compound & case & functional & remark & result \\
\hline
vacuum-separated Hf$_{0.5}$Zr$_{0.5}$O$_2$ (011) slab containing 8 cation planes and constructed from the non-centrosymmetric orthorhombic structure (space group Pca2_1) & polar direction c, Hf/Zr/Hf/Zr plane sequence, each surface loses 3 O and gains as many NH per 37 Å² cell & r2SCAN+rVV10 & not checked against measurements; it may have no barrier to the lower form; only metastable & bulk-normalized polar displacement at the slab center (component along the bulk polarization) 38 %; magnitude of the in-plane cation–anion polar displacement at the film center 0.116 Å; polar displacement of cations relative to anions at the film center, toward the positive surface 0.044 Å \\
vacuum-separated HfO$_2$ (110) slab containing 8 cation planes and constructed from the non-centrosymmetric orthorhombic structure (space group Pca2_1) & bulk polarization along c, pristine surfaces & r2SCAN+rVV10 & not checked against measurements & bulk-normalized polar displacement at the slab center (component along the bulk polarization) 97 %; magnitude of the in-plane cation–anion polar displacement at the film center 0.277 Å; absolute out-of-plane polar displacement of the cations with respect to the anions at mid-film 0.000 Å \\